Calculated properties

Calculations on CH₂CH₂I on F-precovered Rh(111) (9.9 F/nm²) (1.01 nm² cell) with rev-vdW-DF2 (remark: this method missed its lab check on clean surfaces) yield a formation energy (gas-phase references: CH₄, HI, H₂) of 0.39 eV. Calculations on the etch step (*Cl)(*SH)2ZnCl → the surface without it + ZnCl2(g) (ZnCl2 leaving; once the site has reacted with 2 HCl) on zinc blende ZnS(110), unpassivated (1.22 nm² cell) with HSE06-D3(BJ)//r²SCAN+rVV10 (remark: not checked against measurements; no saddle was found) yield a forward activation energy of 1.32 eV. With B3LYP-D4/C-PCM, we obtain for the aqueous cleavage of the Ge-O bond of GeH2(GeH3)-OH (a cluster model of germanium) by acid hydrolysis with H3O⁺ (3 further explicit waters, etchant at 1 mol/L, associative path) (remark: this method missed its lab check; rough, as its top isn't a saddle) a free energy difference at 25 °C between the two points that fix the ωB97M-V barrier (upper minus lower) of 26.6 kJ/mol. Calculations on the N–vacancy complex (N_{C}–v_{Si}) in 3C-SiC (3C polytype, charge -1, spin 1, about C3v symmetry, nucleus: C with 3 Si at 1.82 to 1.83 Å, with the most spin, mean of 3 alike) with PBEsol on HSE06 geometries yield an A_iso(¹³C) of 54.4 MHz, an axial component b of the carbon-13 hyperfine tensor (A∥ = a + 2b) of 20.5 MHz and a spin-up minus spin-down electron count in the atom's Voronoi cell of 0.484 electrons.